First-principles data

gas-phase reaction Mo(PF3)3 → Mo(PF3)2 + PF3 / a collision-limit estimate on r²SCAN-D4//PBE0-D3(BJ) (remark: not checked against measurements; a ground state's spin is unsure) / log10 of an upper bound on the high-pressure rate constant in s⁻¹ (200 °C): -8.7 / log10 of an upper bound on the high-pressure rate constant in s⁻¹ (300 °C): -3.5 / log10 of an upper bound on the high-pressure rate constant in s⁻¹ (400 °C): 0.1
the gas-phase reaction Si(nPr)F3 → SiF3 + nPr / a collision-limit estimate on r²SCAN-D4//PBE0-D3(BJ) (remark: not checked against measurements) / log10 of an upper bound on the high-pressure rate constant in s⁻¹ (200 °C): -21.8 / log10 of an upper bound on the high-pressure rate constant in s⁻¹ (300 °C): -14.5 / log10 of an upper bound on the high-pressure rate constant in s⁻¹ (400 °C): -9.4
the gas-phase reaction GaBr2 → GaBr + Br / a collision-limit estimate on CCSD(T)//PBE0-D3(BJ) (remark: not checked against measurements) / log10 of an upper bound on the high-pressure rate constant in s⁻¹ (200 °C): 0.1 / log10 of an upper bound on the high-pressure rate constant in s⁻¹ (300 °C): 2.7 / log10 of an upper bound on the high-pressure rate constant in s⁻¹ (400 °C): 4.6
gas-phase reaction MoCp(allyl)(CO)2 → MoCp(allyl)(CO) + CO / a collision-limit estimate on r²SCAN-D4//PBE0-D3(BJ) (remark: not checked against measurements; a ground state's spin is unsure) / log10 of an upper bound on the high-pressure rate constant in s⁻¹ (200 °C): -6.8 / log10 of an upper bound on the high-pressure rate constant in s⁻¹ (300 °C): -2.4 / log10 of an upper bound on the high-pressure rate constant in s⁻¹ (400 °C): 0.7
gas-phase reaction BiCl3 → BiCl2 + Cl / a collision-limit estimate on ωB97M-V//PBE0-D3(BJ) (remark: not checked against measurements) / log10 of an upper bound on the high-pressure rate constant in s⁻¹ (200 °C): -15.6 / log10 of an upper bound on the high-pressure rate constant in s⁻¹ (300 °C): -9.9 / log10 of an upper bound on the high-pressure rate constant in s⁻¹ (400 °C): -5.9
gas-phase reaction Hf(nBu)Cl3 → HfCl3 + nBu / a collision-limit estimate on r²SCAN-D4//PBE0-D3(BJ) (remark: not checked against measurements) / log10 of an upper bound on the high-pressure rate constant in s⁻¹ (200 °C): -12.1 / log10 of an upper bound on the high-pressure rate constant in s⁻¹ (300 °C): -6.6 / log10 of an upper bound on the high-pressure rate constant in s⁻¹ (400 °C): -2.7
gas-phase reaction TiCl3(NHMe) → TiCl3 + NHMe / a collision-limit estimate on ωB97M-V//PBE0-D3(BJ) (remark: not checked against measurements; unsure, as CCSD(T) disagrees) / log10 of an upper bound on the high-pressure rate constant in s⁻¹ (200 °C): -13.9 / log10 of an upper bound on the high-pressure rate constant in s⁻¹ (300 °C): -8.2 / log10 of an upper bound on the high-pressure rate constant in s⁻¹ (400 °C): -4.3
gas-phase reaction Hf(tBu)4 → Hf(tBu)3 + tBu / a collision-limit estimate on PBE0-D3(BJ) (remark: not checked against measurements; the functionals disagree widely) / log10 of an upper bound on the high-pressure rate constant in s⁻¹ (200 °C): -8.3 / log10 of an upper bound on the high-pressure rate constant in s⁻¹ (300 °C): -3.1 / log10 of an upper bound on the high-pressure rate constant in s⁻¹ (400 °C): 0.5
gas-phase reaction Ru(CO)4(PEt3) → Ru(CO)4 + PEt3 / a collision-limit estimate on CCSD(T)//PBE0-D3(BJ) (remark: not checked against measurements) / log10 of an upper bound on the high-pressure rate constant in s⁻¹ (200 °C): -1.9 / log10 of an upper bound on the high-pressure rate constant in s⁻¹ (300 °C): 1.9 / log10 of an upper bound on the high-pressure rate constant in s⁻¹ (400 °C): 4.6
gas-phase reaction CH3Cl → CH2Cl + H / a collision-limit estimate on PBE0-D3(BJ) (remark: not checked against measurements) / log10 of an upper bound on the high-pressure rate constant in s⁻¹ (200 °C): -26.8 / log10 of an upper bound on the high-pressure rate constant in s⁻¹ (300 °C): -19.0 / log10 of an upper bound on the high-pressure rate constant in s⁻¹ (400 °C): -13.6
gas-phase reaction SiCl2(thf) → SiCl2 + THF, thf: tetrahydrofuran / a collision-limit estimate on ωB97M(2)//PBE0-D3(BJ) (remark: not checked against measurements) / log10 of an upper bound on the high-pressure rate constant in s⁻¹ (200 °C): 9.8 / log10 of an upper bound on the high-pressure rate constant in s⁻¹ (300 °C): 11.3 / log10 of an upper bound on the high-pressure rate constant in s⁻¹ (400 °C): 12.3
gas-phase reaction IrCp(cod) → IrCp + cod, cod: 1,5-cyclooctadiene / a collision-limit estimate on r²SCAN-D4//PBE0-D3(BJ) (remark: not checked against measurements) / log10 of an upper bound on the high-pressure rate constant in s⁻¹ (200 °C): -33.8 / log10 of an upper bound on the high-pressure rate constant in s⁻¹ (300 °C): -24.3 / log10 of an upper bound on the high-pressure rate constant in s⁻¹ (400 °C): -17.6
gas-phase reaction MnCp(CO)2(SMe2) → MnCp(CO)(SMe2) + CO / a collision-limit estimate on CCSD(T)//PBE0-D3(BJ) (remark: not checked against measurements) / log10 of an upper bound on the high-pressure rate constant in s⁻¹ (200 °C): -2.0 / log10 of an upper bound on the high-pressure rate constant in s⁻¹ (300 °C): 1.8 / log10 of an upper bound on the high-pressure rate constant in s⁻¹ (400 °C): 4.4
gas-phase reaction Ir(allyl)(cod) → Ir(allyl) + cod, cod: 1,5-cyclooctadiene / a collision-limit estimate on r²SCAN-D4//PBE0-D3(BJ) (remark: not checked against measurements) / log10 of an upper bound on the high-pressure rate constant in s⁻¹ (200 °C): -23.7 / log10 of an upper bound on the high-pressure rate constant in s⁻¹ (300 °C): -16.0 / log10 of an upper bound on the high-pressure rate constant in s⁻¹ (400 °C): -10.7
gas-phase reaction GeCl2(thf) → GeCl2 + THF, thf: tetrahydrofuran / a collision-limit estimate on ωB97M(2)//PBE0-D3(BJ) (remark: not checked against measurements) / log10 of an upper bound on the high-pressure rate constant in s⁻¹ (200 °C): 9.7 / log10 of an upper bound on the high-pressure rate constant in s⁻¹ (300 °C): 11.2 / log10 of an upper bound on the high-pressure rate constant in s⁻¹ (400 °C): 12.3
gas-phase reaction Mo(NMe2)5 → Mo(NMe2)4 + NMe2 / a collision-limit estimate on ωB97M(2)//PBE0-D3(BJ) (remark: not checked against measurements) / log10 of an upper bound on the high-pressure rate constant in s⁻¹ (200 °C): 4.6 / log10 of an upper bound on the high-pressure rate constant in s⁻¹ (300 °C): 7.1 / log10 of an upper bound on the high-pressure rate constant in s⁻¹ (400 °C): 8.9
gas-phase reaction GaBr3(NH3) → GaBr3 + NH3 / a collision-limit estimate on PBE0-D3(BJ) (remark: not checked against measurements) / log10 of an upper bound on the high-pressure rate constant in s⁻¹ (200 °C): 4.0 / log10 of an upper bound on the high-pressure rate constant in s⁻¹ (300 °C): 6.3 / log10 of an upper bound on the high-pressure rate constant in s⁻¹ (400 °C): 7.9
gas-phase reaction HfCl3(OEt) → HfCl2(OEt) + Cl / a collision-limit estimate on r²SCAN-D4//PBE0-D3(BJ) (remark: not checked against measurements) / log10 of an upper bound on the high-pressure rate constant in s⁻¹ (200 °C): -38.8 / log10 of an upper bound on the high-pressure rate constant in s⁻¹ (300 °C): -28.9 / log10 of an upper bound on the high-pressure rate constant in s⁻¹ (400 °C): -22.0
gas-phase reaction BMe2(NH2) → BMe2 + NH2 / a collision-limit estimate on r²SCAN-D4//PBE0-D3(BJ) (remark: not checked against measurements) / log10 of an upper bound on the high-pressure rate constant in s⁻¹ (200 °C): -39.9 / log10 of an upper bound on the high-pressure rate constant in s⁻¹ (300 °C): -29.6 / log10 of an upper bound on the high-pressure rate constant in s⁻¹ (400 °C): -22.3
gas-phase reaction [WF5]2 → 2 WF5 / a collision-limit estimate on ωB97M-V//PBE0-D3(BJ) (remark: not checked against measurements; a ground state's spin is unsure) / log10 of an upper bound on the high-pressure rate constant in s⁻¹ (200 °C): 4.2 / log10 of an upper bound on the high-pressure rate constant in s⁻¹ (300 °C): 7.0 / log10 of an upper bound on the high-pressure rate constant in s⁻¹ (400 °C): 8.9
gas-phase reaction [Hf(SiH3)4]2 → 2 Hf(SiH3)4 / a collision-limit estimate on r²SCAN-D4//PBE0-D3(BJ) (remark: not checked against measurements) / log10 of an upper bound on the high-pressure rate constant in s⁻¹ (200 °C): -24.9 / log10 of an upper bound on the high-pressure rate constant in s⁻¹ (300 °C): -16.1 / log10 of an upper bound on the high-pressure rate constant in s⁻¹ (400 °C): -10.0
gas-phase reaction MnCp(CO)2(PH3) → MnCp(CO)2 + PH3 / a collision-limit estimate on r²SCAN-D4//PBE0-D3(BJ) (remark: not checked against measurements; a ground state's spin is unsure) / log10 of an upper bound on the high-pressure rate constant in s⁻¹ (200 °C): 0.3 / log10 of an upper bound on the high-pressure rate constant in s⁻¹ (300 °C): 3.6 / log10 of an upper bound on the high-pressure rate constant in s⁻¹ (400 °C): 5.8
the gas-phase reaction MgCp(OtBu) → MgCp + OtBu / a collision-limit estimate on r²SCAN-D4//PBE0-D3(BJ) (remark: not checked against measurements) / log10 of an upper bound on the high-pressure rate constant in s⁻¹ (200 °C): -22.7 / log10 of an upper bound on the high-pressure rate constant in s⁻¹ (300 °C): -15.3 / log10 of an upper bound on the high-pressure rate constant in s⁻¹ (400 °C): -10.1
gas-phase reaction Zr(NMe2)2(OH)2 → Zr(NMe2)2(OH) + OH / a collision-limit estimate on ωB97M-V//PBE0-D3(BJ) (remark: not checked against measurements) / log10 of an upper bound on the high-pressure rate constant in s⁻¹ (200 °C): -41.0 / log10 of an upper bound on the high-pressure rate constant in s⁻¹ (300 °C): -30.9 / log10 of an upper bound on the high-pressure rate constant in s⁻¹ (400 °C): -23.8
gas-phase reaction TeH(NCO) → TeH + NCO / a collision-limit estimate on ωB97M-V//PBE0-D3(BJ) (remark: not checked against measurements; spin-orbit coupling is treated only roughly) / log10 of an upper bound on the high-pressure rate constant in s⁻¹ (200 °C): -8.8 / log10 of an upper bound on the high-pressure rate constant in s⁻¹ (300 °C): -4.3 / log10 of an upper bound on the high-pressure rate constant in s⁻¹ (400 °C): -1.2
gas-phase reaction SnF2Cl2 → SnFCl2 + F / a collision-limit estimate on r²SCAN-D4//PBE0-D3(BJ) (remark: not checked against measurements) / log10 of an upper bound on the high-pressure rate constant in s⁻¹ (200 °C): -31.3 / log10 of an upper bound on the high-pressure rate constant in s⁻¹ (300 °C): -22.8 / log10 of an upper bound on the high-pressure rate constant in s⁻¹ (400 °C): -16.8
the gas-phase reaction InH2Me → InH2 + Me / a collision-limit estimate on ωB97M-V//PBE0-D3(BJ) (remark: not checked against measurements) / log10 of an upper bound on the high-pressure rate constant in s⁻¹ (200 °C): -12.7 / log10 of an upper bound on the high-pressure rate constant in s⁻¹ (300 °C): -7.5 / log10 of an upper bound on the high-pressure rate constant in s⁻¹ (400 °C): -3.8
the gas-phase reaction SbCl2(SMe) → SbCl2 + SMe / a collision-limit estimate on ωB97M-V//PBE0-D3(BJ) (remark: not checked against measurements) / log10 of an upper bound on the high-pressure rate constant in s⁻¹ (200 °C): -8.1 / log10 of an upper bound on the high-pressure rate constant in s⁻¹ (300 °C): -3.4 / log10 of an upper bound on the high-pressure rate constant in s⁻¹ (400 °C): -0.2
gas-phase reaction ZnCl2(OH2) → ZnCl2 + H2O / a collision-limit estimate on ωB97M(2)//PBE0-D3(BJ) (remark: not checked against measurements) / log10 of an upper bound on the high-pressure rate constant in s⁻¹ (200 °C): 9.5 / log10 of an upper bound on the high-pressure rate constant in s⁻¹ (300 °C): 10.5 / log10 of an upper bound on the high-pressure rate constant in s⁻¹ (400 °C): 11.2
gas-phase reaction SeF → Se + F / a collision-limit estimate on ωB97M(2)//PBE0-D3(BJ) (remark: not checked against measurements) / log10 of an upper bound on the high-pressure rate constant in s⁻¹ (200 °C): -21.4 / log10 of an upper bound on the high-pressure rate constant in s⁻¹ (300 °C): -15.0 / log10 of an upper bound on the high-pressure rate constant in s⁻¹ (400 °C): -10.5
gas-phase reaction Nb(NEt2)5 → Nb(NEt2)4 + NEt2 / a collision-limit estimate on ωB97M(2)//PBE0-D3(BJ) (remark: not checked against measurements) / log10 of an upper bound on the high-pressure rate constant in s⁻¹ (200 °C): -0.9 / log10 of an upper bound on the high-pressure rate constant in s⁻¹ (300 °C): 3.0 / log10 of an upper bound on the high-pressure rate constant in s⁻¹ (400 °C): 5.8
gas-phase reaction ReCp(CO)2(NMe3) → ReCp(CO)(NMe3) + CO / a collision-limit estimate on ωB97M-V//PBE0-D3(BJ) (remark: not checked against measurements) / log10 of an upper bound on the high-pressure rate constant in s⁻¹ (200 °C): -10.0 / log10 of an upper bound on the high-pressure rate constant in s⁻¹ (300 °C): -5.0 / log10 of an upper bound on the high-pressure rate constant in s⁻¹ (400 °C): -1.5